DFT results

We ran PBE0-D3(BJ)/SMD//B3LYP-D4 on HF2⁻-induced splitting of the Ti–N bond in the oxidized titanium nitride surface model Ti(OH)3-NH2 under aqueous conditions (3 further explicit waters, etchant at 1 mol/L, a path on which the metal first binds the new group) (remark: this method missed its lab check; the change with temperature is unreliable; the metal has fewer neighbors than in many solids, so may react far more easily than its film; the metal may hold too few waters; ωB97M-V's barriers on metals are below measured ones) and found that its log₁₀(k_TST/s⁻¹) per bond (80 °C, [etchant] = 1 M) is 8.8.
We ran harmonic transition-state theory on rev-vdW-DF2 on splitting of chemisorbed CH2C into adsorbed CHC and a hydrogen adatom on Si-terminated TaSi2(10-12) (remark: this method missed its lab check on barriers; the surface itself rearranges) and found that its log₁₀ of the forward rate constant k_f (s⁻¹) at 200 °C is 2.9, its log₁₀ of the forward rate constant k_f (s⁻¹) at 300 °C is 4.7, its log₁₀ of the forward rate constant k_f (s⁻¹) at 400 °C is 6.1 and its log10 of the reverse rate coefficient in s⁻¹ per surface site at 300 °C, for unit coverages of the reacting species is 4.1.
When polar orthorhombic (Pca21) Hf0.5Zr0.5O2 with Sc on 18.8% of the cation sites and compensating vacancies on 4.69% of the O sites (stress-free, one quasi-random Hf13Zr13Sc6O61 cell, single domain, axis 1 the long one and 3 along the polarization as counted from fluorite) is calculated with r2SCAN+rVV10 (remark: not checked against measurements; the polar phase is strongly distorted; a more distorted form of the stress-free polar phase is lower; uncertain, as one strain is very soft), the d31 is 4.7 pm/V, the d32 is -3.5 pm/V, the d15 is 7.0 pm/V and the d24 is 13.9 pm/V.
We ran a mean-field microkinetic model on r2SCAN+rVV10//rev-vdW-DF2 (worse than guessing on published processes) on Ir deposition on an Ir(211) substrate by thermal ALD with sequential exposures to Ir(CH2CHCH2)3 and then O2 (doses: 10 Pa for 2 s then 100 Pa for 10 s, with 5 s purges) (remark: this model missed its lab check; every site acts as a step edge in the model; the precursor already loosens a ligand as it lands; the model has no sink for the precursor's carbon, so any that stays limits growth; no growth of Ir, with solid IrO2 favoured; that may be false, as this functional puts deposition too far uphill; a gap in growth may be false, as a full layer can jam in the model) and found that its net Ir atom uptake per ALD cycle at 200 °C is 0.00 atoms/nm².
When the gas-phase dissociative electron attachment e⁻ + SiFClBr2 → SiFBr2⁻ + Cl is calculated with PBE0-D3(BJ)//ωB97X-D3(BJ) (remark: not checked against measurements), the minimum energy thermochemically required for the reaction at 0 K is 1.71 eV.
We ran r²SCAN on an O atom (bonded to 3 In at 2.05 to 2.12 Å) in amorphous In-Ga-Zn-O (In:Ga:Zn = 5:1:3) (defect-free, quenched sample 3) (remark: such values missed their lab check; a learned potential made the glass) and found that its C_Q(¹⁷O) is 4.56 MHz and its EFG asymmetry parameter η is 0.36.
We ran PBEsol + Boltzmann transport with a constant relaxation time on CaAu (space group Cmcm) (r2SCAN structure, axes a < c < b) (remark: the same calculation in r2SCAN missed its lab check on Hall coefficients for a constant mean free path; a component's sign depends on the scattering that is assumed) and found that its ordinary Hall coefficient for B ∥ a and ω_cτ ≪ 1 at 295 K (R_H < 0 for electrons) is -0.640 ×10⁻¹⁰ m³/C, its ordinary Hall coefficient for B ∥ b and ω_cτ ≪ 1 at 295 K (R_H < 0 for electrons) is 0.300 ×10⁻¹⁰ m³/C, its low-field ordinary Hall coefficient R_H at 295 K for B ∥ c is 0.300 ×10⁻¹⁰ m³/C and its ordinary ⟨R_H⟩ (295 K, B → 0, orientation average) is -0.013 ×10⁻¹⁰ m³/C.
We ran RPBE//rev-vdW-DF2 on HI/W(110) (remark: the same calculation in rev-vdW-DF2 missed its lab check) and found that its adsorption energy E_ads (negative = bound) is -0.26 eV.
We ran r²SCAN on vacancy-assisted diffusion of substitutional arsenic on phosphorus sites in indium phosphide (path: the lowest for long-range travel, charge +1) and found that its migration energy is 2.41 eV.
When the reaction Ru(tmm)(CO)3 → Ru(tmm)(CO)2* + CO* (Ru(tmm)(CO)3 = tricarbonyl(trimethylenemethane)ruthenium) at a full inhibitor layer of (dimethylamino)trimethylsilane (bound by SiMe3(NMe2) → SiC5H14N* + ½ H2; 1.9 per nm²), less one molecule per cell, on bare ruthenium(0001) (1.57 nm² cell) is calculated with optB88-vdW//r2SCAN+rVV10 (remark: not checked against measurements), the reaction energy with the products still adsorbed, referenced to the separated reactants is -2.99 eV.
We ran binary-encounter-Bethe (BEB) theory on Hartree-Fock orbitals with an ωB97M-V threshold on gaseous SiH2(NH2)2 (name: diaminosilane) (remark: not checked against measurements) and found that its Maxwell-averaged electron ionisation rate coefficient ⟨σv⟩ at T_e = 2 eV is 2.2e-16 m³/s, its Maxwell-averaged electron ionisation rate coefficient ⟨σv⟩ at T_e = 3 eV is 1.8e-15 m³/s, its Maxwell-averaged electron ionisation rate coefficient ⟨σv⟩ at T_e = 5 eV is 1.2e-14 m³/s and its Maxwell-averaged electron ionisation rate coefficient ⟨σv⟩ at T_e = 10 eV is 6.1e-14 m³/s.
We ran r²SCAN on a Zn atom (bonded to 4 O at 1.91 to 2.01 Å) in amorphous In-Ga-Zn-O (In:Ga:Zn = 2:1:2) (defect-free, quenched sample 2) (remark: such values missed their lab check; a learned potential made the glass) and found that its C_Q (e²qQ/h) of ⁶⁷Zn is 21.6 MHz and its EFG asymmetry parameter η is 0.61.
We ran ωB97X-D3(BJ) on the product complex of the gas-phase protolysis CoCp2 + HCl → CoCpCl + CpH (doublet) and found that its d(H–C) for the bond formed by the reaction is 1.10 Å and its Mayer bond order (MBO) of the H–C bond created during the reaction is 0.92.
When gaseous SnCl3(OEt) (name: trichloro(ethoxo)tin) is calculated with ωB97M-V without VV10//ωB97X-D3(BJ), the dipole moment μ is 2.05 D.
When the reaction Si-O + HF → Si-F + H-O of one molecule with one Si-O bond in SiOₓ (amorphous, x = 1.5, cell formula Si44O66) (at one 1.63 Å bond picked as typical, with the attacked Si bonded to 3 O and 1 Si, and the leaving O to 2 Si at an angle of 146° to the bond) is calculated with r2SCAN+rVV10 (remark: not checked against measurements; the glass is a bond-switching model), the energy of the unreacted molecule adjacent to the bond vs. the isolated molecule and guest-free glass is -0.43 eV.
When the reaction HfCp(OMe)3 → Hf(C5H5)(OMe)2* + OMe* (HfCp(OMe)3 = (cyclopentadienyl)trimethoxohafnium) on amorphous WO3 with 4.1 OH per nm² (a model of tungsten's native oxide) (1.46 nm² cell) is calculated with r2SCAN+rVV10 (remark: this method missed its lab check on barriers; a lower path may exist; one patch of a glass that a learned potential made; other bonds change too), the transition-state energy referenced to the reactants at infinite separation is -1.58 eV.
When the gas-phase dissociation Ta(NtBu)H → TaH + NtBu is calculated with ωB97M-V//ωB97X-D3(BJ) (remark: not checked against measurements; a ground state's spin is unsure; spin-contaminated; lacks the spin-orbit correction), the 0 K bond dissociation energy is 5.97 eV.
We ran r2SCAN molecular dynamics on one impact of a neutral 25 eV Ar atom on Cl-passivated 2×1 Si(100) surface with each dimer atom capped by a single Cl (incident along the normal, on a line that passes 1.91 Å from Si 1.2 Å below the top and 0.14 Å from Si 2.5 Å below the top, slab at 0 K, depths below the host's highest atom, negative above it) (remark: one trajectory, not a mean) and found that its ΔE_pot(t = 557.2 fs) is 11.28 eV.
When a neutral Ne atom interacting with a neutral Si atom in vacuum (lowest electronic state found, spin-unrestricted) is calculated with scalar-relativistic r2SCAN, the net number of unpaired electrons at 0.35 Å is 0.00, the net number of unpaired electrons at 0.4 Å is 0.00, the net number of unpaired electrons at 0.45 Å is 0.00, the net number of unpaired electrons at 0.5 Å is 0.00, the net number of unpaired electrons at 0.6 Å is 2 and the net number of unpaired electrons at 0.7 Å is 2.
When an O atom (neighbours Ga at 1.87 Å (which has 4 O), Ga at 2.03 Å (4 O), In at 2.21 Å (5 O), In at 2.28 Å (5 O); 2.63 Å from the defect) at interstitial H (charge -1; as H on metal; nearest metals Ga at 1.6 Å, In at 2.6 Å, Zn at 2.7 Å, In at 3.4 Å and Ga at 3.6 Å) in amorphous InGaZnO4 of low density (4.75 g/cm³) is calculated with HSE06 ΔSCF on r2SCAN geometries (remark: not checked against measurements; a learned potential made the glass; usually not the lowest form at this charge; without the cell's charged background, about 0.2 eV higher per unit of positive charge), the E_B(O 1s) − ⟨E_B(O 1s, defect-free film)⟩ is 0.34 eV.
When the adsorbed product of the step O-InMe2* + O3 → O-InMe(OOOMe)* (earlier: InMe3 binds at O-H and loses Me as CH4) on α-cristobalite SiO2(101) with 4.9 Q³ silanols/nm² (coverage 0.61 per nm²) is calculated with r2SCAN on r2SCAN+rVV10 geometries (remark: the product may have lower forms), the ΔE_vac relative to the adsorbate-free surface is -0.22 eV.
We ran r²SCAN on [1-210](10-12) STGB of hcp Os (remark: not checked against measurements) and found that its work of separation of the interface is 6.47 J/m2.
We ran LC-ωPBE-D3(BJ)/SMD//B3LYP-D4 with no outer waters and a literature proton hydration energy on the dissociation of [VOCl2(H2O)3]⁺ into [VOCl2(OH)(H2O)2] and H⁺ in aqueous solution (remark: the same calculation in ωB97M-V/SMD missed its lab check; the method's mean absolute error on like measurements is 4.1 log units) and found that its negative base-10 logarithm of the acid dissociation constant at 25 °C is -11.8.
We ran r2SCAN molecular dynamics on the recoil ejection of CuCl from the surface of initially clean Cu(111) with 1.5 Cl atoms added per nm² (kick along the outward normal to the group CuCl as a whole with ligands that it shared with its neighbours, which has 9 Cu-Cu and 2 Cl-Cu bonds to the surface and whose Cu lies 1.84 Å below the highest atom, 0.66 nm² cell at 0 K, one trajectory after a recoil of 4.85 eV) and found that its sphere-integrated magnetic moment on the CuCl fragment after 16.97 fs is 0.00 μB, its sphere-integrated magnetic moment on the CuCl fragment after 35.24 fs is 0.00 μB, its sphere-integrated magnetic moment on the CuCl fragment after 57.7 fs is 0.00 μB, its sphere-integrated magnetic moment on the CuCl fragment after 81.33 fs is 0.00 μB, its sphere-integrated magnetic moment on the CuCl fragment after 110.09 fs is 0.00 μB and its sphere-integrated magnetic moment on the CuCl fragment after 150.28 fs is 0.00 μB.
When the 36 In atoms in amorphous In-Ga-Zn-O (In:Ga:Zn = 2:1:1) (defect-free, quenched sample 3) is calculated with HSE06 on r2SCAN geometries (remark: such values missed their lab check, which had only other elements; a learned potential made the glass), the average absolute nuclear quadrupole coupling constant C_Q of ¹¹⁵In across all sites is 212 MHz, the mean absolute ¹¹⁵In quadrupolar coupling constant C_Q over the 15 sites coordinated by 5 O atoms is 224 MHz and the mean absolute ¹¹⁵In quadrupolar coupling constant C_Q over the 20 sites coordinated by 6 O atoms is 199 MHz.
We ran HSE06 on r2SCAN geometries on an In atom (bonded to 6 O; 3.04 Å from the defect) at interstitial H (charge +1; as a hydroxyl; nearest metals In at 2.5 Å, In at 2.7 Å, In at 2.7 Å, In at 2.9 Å and In at 3.0 Å) in amorphous indium gallium oxide with an atomic In:Ga ratio of 3:1 (remark: such values missed their lab check, which had only other elements; a learned potential made the glass; includes a lasting rearrangement of the glass) and found that its QCC C_Q for In-115 is -97 MHz.
When a Zn atom (bonded to 4 O at 1.90 to 2.08 Å) in amorphous In-Ga-Zn-O (In:Ga:Zn = 3:2:1) (defect-free, quenched sample 1) is calculated with r2SCAN with semicore states (remark: such values missed their lab check; a learned potential made the glass), the C_Q (e²qQ/h) of ⁶⁷Zn is 21.2 MHz.
We ran PBE0-D3(BJ)//ωB97X-D3(BJ) on the gas-phase dissociative electron attachment e⁻ + HfCp(OH) → HfCp + OH⁻ (remark: not checked against measurements) and found that its minimum energy thermochemically required for the reaction at 0 K is 4.03 eV.
When the reaction HfI4 → HfI3* + I* on hydroxylated m-ZrO2(-111) slab carrying 4.5 bridging OH per nm² (1.33 nm² cell, gas at 10 Pa) is calculated with transition-state theory on rev-vdW-DF2//r2SCAN+rVV10 (remark: this method missed its lab check on sticking probabilities; includes a rearrangement of the surface; the product can fall back, so it assumes a further step that takes 1 s), the log10 of net reaction events per site per second at 150 °C, disregarding competing reactions is -0.4, the log10 of net reaction events per site per second at 250 °C, disregarding competing reactions is -0.3, the log10 of net reaction events per site per second at 350 °C, disregarding competing reactions is -0.2 and the log10 of net reaction events per site per second at 450 °C, disregarding competing reactions is -0.2.
We ran harmonic transition-state theory on rev-vdW-DF2 on the bond scission of adsorbed CH3N that gives CH2N* and H* on rhodium (111) (remark: this method missed its lab check on barriers) and found that its log₁₀ of the forward rate constant k_f (s⁻¹) at 200 °C is 4.4, its log₁₀ of the forward rate constant k_f (s⁻¹) at 300 °C is 5.9, its log₁₀ of the forward rate constant k_f (s⁻¹) at 400 °C is 6.9 and its log10 of the reverse rate coefficient in s⁻¹ per surface site at 300 °C, for unit coverages of the reacting species is 6.5.
When wurtzite GaN co-doped with Mg (16.7% of cation sites) and Si (16.7% of cation sites) (stress-free, one quasi-random Ga32Mg8Si8N48 cell, single domain) is calculated with LDA (remark: not checked against measurements), the elastic constant C11 is 343 GPa, the elastic constant C12 is 133 GPa, the elastic constant C13 is 102 GPa, the elastic constant C33 is 362 GPa and the elastic constant C44 is 92 GPa.
When V_O near the Al2O3/GaN(0001) interface (0.8 Å into the amorphous Al2O3 from interface 1, the Ga face, (0001), of GaN against Al2O3, total charge 0, reaction: the O vacancy + H2 → 2 H on its cations) is calculated with r2SCAN+rVV10 (remark: one path at one site in one model; not checked against measurements), the initial-state energy relative to the isolated neutral site and gas-phase H2 is 0.63 eV, the relative energy of the transition state (zero: separated neutral site and H2 gas molecule) is 1.88 eV and the final-state energy, E_FS, with the bare neutral site and H2 in the gas phase as the energy zero is -0.26 eV.